- Ir (Fm-3m), pulled along [111] under a steady isostatic pressure of 4 GPa, otherwise free to deform, stress and strain zeroed after pressurization: r²SCAN stiffness of the softest long-wavelength acoustic wave (at 5% tensile strain) 146.3 GPa, stiffness of the softest long-wavelength acoustic wave (at 7.5% tensile strain) 116.8 GPa